Simulation summary

Compound; Symmetry; System; Functional; Remark; Result
pristine NiSi(010) in the Pnma setting with b as the smallest lattice parameter; -; "O atom (bonded to Mo, and to Si of the surface; one of 2 alike) of intact adsorbed MoO2Cl2, coverage 0.89 per nm²"; RPBE ΔSCF on r²SCAN+rVV10 geometries; "not checked against measurements; the thin slab distorts; the surface is metastable, as it has a lower form"; O 1s core-electron binding energy shift (ΔCEBE) relative to O bound to Mo in an isolated MoO₂Cl₂ molecule once the adsorbate-free substrate's work function is added -3.65 eV
AgCa; No. 63; axes a < c < b; RPBE + Boltzmann transport with electron-phonon scattering; the same calculation in r2SCAN missed its lab check; "phonon-limited electrical resistivity along a at 295 K 14.5 μΩ-cm; electron-phonon resistivity at 295 K along [010] 11.7 μΩ-cm; phonon-limited electrical resistivity along c at 295 K 6.93 μΩ-cm; phonon-limited electrical resistivity at 295 K from the direction-averaged conductivity 10.1 μΩ-cm; carrier mean free path of the electrons at 295 K, as the ρλ product over the electron-phonon resistivity 14.3 nm"
cubic yttrium sesquioxide; -; Si_Y center, charge -1, on the Y site with 6 O at 2.25 to 2.33 Å, atom: O with 1 Si at 1.70 Å and 3 Y at 2.40 to 2.47 Å, 1.7 Å from the defect; r²SCAN; -; "ground-state Bader charge of O -1.59 e; Δq_Bader(O) relative to the pristine bulk -0.12 e"
amorphous TiO₂ with 4.1×10¹⁴ OH/cm²; -; "HfCl4 adsorbed on a full inhibitor layer of acetylacetone (enol) (bound by Hacac + OH* → C5H7O2* + H2O; 2.0 per nm²), less one molecule per cell,, 1.46 nm² cell"; transition-state theory on r²SCAN+rVV10; "not checked against measurements; a better pose may have been missed; one patch of a glass that a learned potential made; with estimated vibrations"; "activation energy of non-dissociative desorption at 250 °C (Arrhenius) 1.69 eV; log10 A (s⁻¹), molecular desorption, 250 °C 18.0; log10 of the first-order rate constant for molecular desorption in s⁻¹ at 150 °C -2.1; log10 of the first-order rate constant for molecular desorption in s⁻¹ at 250 °C 1.7; log10 of the first-order rate constant for molecular desorption in s⁻¹ at 350 °C 4.3"
bare Cu(111) surface versus the β-Si₃N₄(0001) surface with 6.0 OH per nm² and 6.0 NH per nm²; -; initial uptake of tetrakis(ethylmethylamido)hafnium with no inhibitor, precursor at 10 Pa; transition-state theory on rev-vdW-DF2//r²SCAN+rVV10 (no better than guessing on published processes); "this method missed its lab check on sticking probabilities; first steps on ideal surfaces, not a film's selectivity; the slab has a lower form; this approach missed its lab check on selectivity; uptake on Cu(111) may be too high; uptake on hydroxylated Si3N4 may be too high"; "log10 of the uptake rate ratio, Cu(111) versus hydroxyl-terminated Si₃N₄, 150 °C 0.0; log10 of the uptake rate ratio, Cu(111) versus hydroxyl-terminated Si₃N₄, 250 °C -0.4; log10 of the uptake rate ratio, Cu(111) versus hydroxyl-terminated Si₃N₄, 350 °C -1.4"
amorphous phase of InGaZnO₄ (3 K/ps quench); -; "Zn atom (bonded to 4 O; 3.51 Å from the defect) at an O vacancy holding one H (charge +1; as H on metal; the missing O was bonded to 1 Ga and 3 Zn; nearest metals Ga at 1.8 Å, Zn at 1.9 Å, Zn at 2.9 Å, Zn at 3.1 Å and Ga at 3.3 Å)"; r²SCAN; "not checked against measurements; a learned potential made the glass; includes a lasting rearrangement of the glass; without the cell's charged background, about 0.2 eV higher per unit of positive charge; with the core hole its sign may differ"; "initial-state Zn 1s core-level shift (CLS) from the mean Zn binding energy in the defect-free film -0.06 eV; Zn 1s BE shift (initial state only, same atom, defective minus pristine) -0.02 eV"
ion-pair production in the gas phase (e + PF₄ → PF₃⁺ + F⁻ + e); -; -; CCSD(T)//ωB97X-D3(BJ); not checked against measurements; 0 K thermochemical threshold energy 10.32 eV
Be interstitial in a-WN; -; relaxed from the largest voids, mean over sites; r²SCAN; "not checked against measurements; a learned potential made the glass; the glass settled further at some sites"; formation energy with μ_Be = E(bulk Be) -0.79 eV
gas-phase ion-pair formation e⁻ + Al(tBu)Cl2 → AlCl2⁻ + tBu⁺ + e⁻; -; -; B2GP-PLYP-D3(BJ)//ωB97X-D3(BJ); not checked against measurements; 0 K thermochemical threshold energy 7.45 eV
prereaction complex for gas-phase formation of MoH(CH₃O)(CO)₅ from Mo(CO)₅ and CH₃OH by oxidative addition (OA); -; singlet; PW6B95-D3(BJ)//ωB97X-D3(BJ); not checked against measurements; H(298 K) − ΣH(free reactants, 298 K) -84.6 kJ/mol
anatase TiO2 with 2 In for Ti and 1 O vacancy in 8 formula units; -; lowest arrangement found, stress-free, space group P1, the ideal anatase cell's axes a ≤ b, single domain at 0 K and fixed strain; r²SCAN+rVV10 with PBEsol's Born charges and ε∞; "this method missed its lab check; the anatase cell is probably only metastable; the anatase cell is partly reconstructed"; "⟨ε_s⟩ 25.0; static dielectric constant ε_0 in the a direction 22.5; ε_b(0) 31.0; zero-frequency relative permittivity for E ∥ c 21.6"
bare Al(111); -; "Mo atom (in C5MoO5; bonded to 5 C, and to 3 Al of the surface) of the adsorbed product of the step Mo(CO)6 → Mo(CO)5* + CO*, coverage 0.91 per nm²"; RPBE ΔSCF on r²SCAN+rVV10 geometries; "not checked against measurements; the product may have lower forms; less sure for a transition metal in a compound"; vacuum-referenced Mo 3d5/2 binding-energy shift from Mo bonded to 6 C in gas-phase molybdenum hexacarbonyl (using the adsorbate-free surface's work function) -2.35 eV
HfO₂ (polar orthorhombic, No. 29) doped with Sc and Ta on 6.25% and 6.25% of the cation sites respectively; -; stress-free, one quasi-random Hf28Sc2Ta2O64 cell; HSE06; -; "ε_r^S (static, mean) 21.4; static relative permittivity ε_r along the long axis a at constant strain 18.8; static relative permittivity ε_r along the b axis at constant strain 23.3; static relative permittivity ε_r along the polar c-axis at constant strain 22.0"
a free-standing (101) film of 10 cation layers cut from polar orthorhombic (Pca21) ZrO2; -; polar axis c, bare, faces named by its polarization as cut; one-shot HSE06 on r²SCAN+rVV10 orbitals and geometries; "not checked against measurements; the film left that phase as it relaxed, and what it became depends on the search; the k-mesh can miss a band edge"; "ionisation energy of the positively polarised face 6.53 eV; ionization energy of the negative polar surface 6.52 eV; P+ surface electron affinity 1.38 eV; P− surface electron affinity 1.38 eV; computed bandgap energy (counting any surface states) 5.14 eV"
diamond cubic elemental silicon; -; Re_Si center, charge 0, spin 1/2, about D2d symmetry, nucleus: Si with 4 Si at 2.35 to 2.36 Å, 4.52 Å from the atom with the most spin, mean of 4 alike; PBEsol on HSE06 geometries; "another electronic state than HSE06's; not a gapped ground state in this method; the isotropic part lacks core polarization"; "²⁹Si a_iso 0.10 MHz; anisotropic ²⁹Si hyperfine constant b (A∥ = a + 2b) 0.07 MHz"
the reaction Al(N(CH3)2)F* → Al(N(CH3)2)* + F* on Al/Ni-terminated NiAl(110); -; -; harmonic transition-state theory on optB88-vdW//rev-vdW-DF2; the same calculation in rev-vdW-DF2 missed its lab check on barriers; "base-10 logarithm of the forward reaction rate constant in s⁻¹ at 200 °C 2.4; base-10 logarithm of the forward reaction rate constant in s⁻¹ at 300 °C 4.6; base-10 logarithm of the forward reaction rate constant in s⁻¹ at 400 °C 6.0; log10 of the reverse rate constant in s⁻¹ at 300 °C, per site at unit coverages 13.1"
transition state of the gas-phase reaction Hf(MeCp)2(CH3)2 + SiH3NHSiH3 → Hf(N(SiH3)2)(MeCp)(CH3)2 + MeCpH; -; "singlet path; second reactant: a molecular model of an imide bridge; surface modeled: silicon nitride; MeCpH: 1-methylcyclopentadiene"; ωB97X-D3(BJ); -; "distance between the Hf and C atoms of the bond being broken 2.67 angstrom; MBO(Hf–C) for the breaking bond 0.65; distance between the H and N atoms of the bond being broken 1.40 angstrom; MBO(H–N) for the breaking bond 0.27; distance between the Hf and N atoms of the bond being made 2.21 angstrom; BO_Mayer(Hf–N) of the forming bond 0.58"
the aqueous cleavage of the Ge-Ge bond of Ge(GeH3)(OH)2-GeH3 (a cluster model of germanium) by OH⁻ with N(CH3)4⁺; -; 3 further explicit waters, etchant at 1 mol/L, its parts already together, associative path; ωB97M-V/C-PCM//B3LYP-D4; this method missed its lab check; "Gibbs free energy of the reactant complex relative to the separated reactants at 25 °C -3.8 kJ/mol; G(TS1) − G(separated reactants) for Ge–O formation at 25 °C 28.6 kJ/mol; free-energy difference at 25 °C (first intermediate, an adduct, minus separated reactants) 5.5 kJ/mol; G_rel of the second TS (Ge–Ge bond rupture, 25 °C, zero at the isolated reactants) 32.3 kJ/mol; free energy of intermediate 2, with the bond cleaved and a new group on the centre, relative to the isolated reactants at 25 °C 16.0 kJ/mol; ΔG(separated reactants → H-transfer TS3) at 25 °C 44.8 kJ/mol"
wurtzite aluminium nitride; No. 186; Au_Al center, in its lowest form at each charge; DD-r²SCAN; not checked against measurements; "Ω_rel for q = -1 with E_F at the valence-band maximum 10.2 Å³; relaxation volume in charge state -1 with the Fermi level at the conduction band minimum 3.2 Å³; rate of change of the formation energy with equibiaxial tensile strain in (001), charge -1, Fermi level at the top of the valence band -346 meV/%; ∂E_form/∂ε for [100] uniaxial loading with free lateral relaxation, tensile strain positive, charge -1, Fermi energy at the VBM -123 meV/%"
ZnMe2 adsorbed on amorphous Al2O3 with 7.2 OH per nm²; -; coverage 0.90 per nm², intact; HSE06-D3//r²SCAN+rVV10; "not checked against measurements; one small patch, and a learned potential made the glass; the surface is metastable, as it has a lower form"; E_slab+ads − E_slab − E_ads,free -0.91 eV
wurtzite AlN with B on 8.33% of the cation sites; -; (0001) film at -3% biaxial strain, one quasi-random Al44B4N48 cell, lowest unconstrained path found for polarization reversal in 48 formula units; LDA; not checked against measurements; polarization switching barrier 98.4 meV per formula unit
(2×2)-O/Ru(0001) (0.25 ML, hcp hollow); -; "surface Ru atom (bonded to 9 Ru, and to Cl of the adsorbate; 1.2 Å below the adsorbate-free surface's top heavy atom) beside intact adsorbed SiCl4, coverage 0.99 per nm²"; r²SCAN on r²SCAN+rVV10 geometries; at best metastable, as a reacted form is lower; "ground-state Bader charge of Ru 0.04 e; final-state partial charge on Ru from Bader analysis, including the charge of the core hole -0.23 e"
gaseous Ru(OAc)2⁻; -; doublet, anion of: bis(acetato)ruthenium; ωB97X-D3(BJ); -; "Ru–O distance (center to ligand) 2.152 angstrom; minimum O-Ru-O angle 61 degrees; max. bond angle O-Ru-O 180 degrees"
amorphous gallium zinc oxide (Ga:Zn = 1:2 in atomic ratio) with interstitial hydrogen; -; mean over O sites bonded to 3 Ga; r²SCAN; "a learned potential made the glass; not checked against measurements"; ΔE relative to the O-site average, q = +1 0.04 eV